First-principles data

BaGeTeO6 in P-6c2 by PBEsol => elastic constant C33 125.5 GPa, elastic constant C44 32.68 GPa, polycrystalline Poisson's ratio ν (Hill average) 0.308, longitudinal sound velocity vl (polycrystalline) 5.421 km s⁻¹, polycrystalline transverse sound velocity 2.857 km s⁻¹, Debye temperature from elastic constants 389.2 K
Pb3SiO6 in R-3 by PBEsol => elastic constant C33 252.7 GPa, elastic constant C44 53.84 GPa, polycrystalline Poisson's ratio ν (Hill average) 0.336, longitudinal sound velocity vl (polycrystalline) 4.476 km s⁻¹, polycrystalline transverse sound velocity 2.225 km s⁻¹, Debye temperature from elastic constants 320.3 K
TiMo3S4Te4 in P3m1 by HSE06+D3(BJ) => elastic constant C33 82.79 GPa, elastic constant C44 23.76 GPa, polycrystalline Poisson's ratio ν (Hill average) 0.247
SrRhP in P-6m2 by HSE06 => elastic constant C33 112.9 GPa, elastic constant C44 32.09 GPa, polycrystalline Poisson's ratio ν (Hill average) 0.312, longitudinal sound velocity vl (polycrystalline) 5.021 km s⁻¹, polycrystalline transverse sound velocity 2.625 km s⁻¹, Debye temperature from elastic constants 314.9 K
β′-TiCu4 by PBEsol => elastic constant C33 193.8 GPa, elastic constant C44 97.03 GPa, isotropically averaged Drude plasma energy 3.178 eV, unscreened plasma energy in the basal plane 2.774 eV, ωp ∥ c 3.862 eV, mean ρ0 × λ over crystal directions 19.46 10⁻¹⁶ Ω m²
gallium vanadate (GaVO4) in I41/a by PBEsol => elastic constant C33 16.93 GPa, elastic constant C44 23.15 GPa, polycrystalline Poisson's ratio ν (Hill average) 0.256, longitudinal sound velocity vl (polycrystalline) 4.391 km s⁻¹, polycrystalline transverse sound velocity 2.516 km s⁻¹, Debye temperature from elastic constants 360.7 K
CdGeTeO6 in P312 by PBEsol => elastic constant C33 145.4 GPa, elastic constant C44 37.53 GPa, polycrystalline Poisson's ratio ν (Hill average) 0.315, longitudinal sound velocity vl (polycrystalline) 5.693 km s⁻¹, polycrystalline transverse sound velocity 2.961 km s⁻¹, Debye temperature from elastic constants 431.0 K
LaCu2GeSi in I4mm by PBEsol => elastic constant C33 171.1 GPa, elastic constant C44 80.64 GPa, isotropically averaged Drude plasma energy 4.912 eV, unscreened plasma energy in the basal plane 4.864 eV, ωp ∥ c 5.008 eV, mean ρ0 × λ over crystal directions 15.35 10⁻¹⁶ Ω m²
Ti3Mo3SnGe in R3 by PBEsol => elastic constant C33 282.3 GPa, elastic constant C44 82.17 GPa, polycrystalline Poisson's ratio ν (Hill average) 0.323, longitudinal sound velocity vl (polycrystalline) 5.848 km s⁻¹, polycrystalline transverse sound velocity 2.988 km s⁻¹, Debye temperature from elastic constants 397.6 K
MgNi2AuN in P4/mmm by SG4 => elastic constant C33 257.7 GPa, elastic constant C44 48.05 GPa, isotropically averaged Drude plasma energy 3.755 eV, unscreened plasma energy in the basal plane 3.584 eV, ωp ∥ c 4.076 eV, mean ρ0 × λ over crystal directions 11.44 10⁻¹⁶ Ω m²
Rh2Cu3 in R-3m by HSE03 => elastic constant C33 282.5 GPa, elastic constant C44 61.53 GPa, polycrystalline Poisson's ratio ν (Hill average) 0.301, longitudinal sound velocity vl (polycrystalline) 5.267 km s⁻¹, polycrystalline transverse sound velocity 2.808 km s⁻¹, Debye temperature from elastic constants 399.6 K
Ti3Ru2Ga in P4/mmm by PBEsol => elastic constant C33 199.1 GPa, elastic constant C44 97.81 GPa, polycrystalline Poisson's ratio ν (Hill average) 0.319, longitudinal sound velocity vl (polycrystalline) 6.000 km s⁻¹, polycrystalline transverse sound velocity 3.092 km s⁻¹, Debye temperature from elastic constants 422.8 K
SrBi2ZrO6 in R-3 by PBEsol => elastic constant C33 117.7 GPa, elastic constant C44 39.45 GPa, polycrystalline Poisson's ratio ν (Hill average) 0.268, longitudinal sound velocity vl (polycrystalline) 4.291 km s⁻¹, polycrystalline transverse sound velocity 2.415 km s⁻¹, Debye temperature from elastic constants 316.8 K
TaWS3Te in P3m1 by rVV10 => elastic constant C33 63.30 GPa, elastic constant C44 10.09 GPa, polycrystalline Poisson's ratio ν (Hill average) 0.268
BaSrCa2Cu in P4/mmm by PBEsol => elastic constant C33 37.87 GPa, elastic constant C44 9.72 GPa, isotropically averaged Drude plasma energy 2.628 eV, unscreened plasma energy in the basal plane 2.675 eV, ωp ∥ c 2.532 eV, mean ρ0 × λ over crystal directions 26.59 10⁻¹⁶ Ω m²
TiMo5Al2C4 in P3m1 by PBEsol => elastic constant C33 359.5 GPa, elastic constant C44 136.0 GPa, polycrystalline Poisson's ratio ν (Hill average) 0.275, longitudinal sound velocity vl (polycrystalline) 7.277 km s⁻¹, polycrystalline transverse sound velocity 4.056 km s⁻¹, Debye temperature from elastic constants 584.3 K